Calculated properties

RPA on RPBE's orbitals, for r2SCAN's lowest face predicts that CuGaAl (R-3m) has a RPA surface energy of 1.20 J m-2. RPA on RPBE's orbitals, for r2SCAN+rVV10's lowest face predicts that LiBr (F-43m) has a RPA surface energy of 0.26 J m-2.